First-principles data

PtSSe (space group P-3m1, trigonal), freestanding sheet, 4 layers by GGA-PBE => E_vac − E_CBM 4.48 eV